DFT results

BaNiPdP4 (space group I-4m2) | GGA-PBEsol | mixing enthalpy with respect to I4/mmm BaPd2P4 and I4/mmm BaNi2P4: 13.68 meV/atom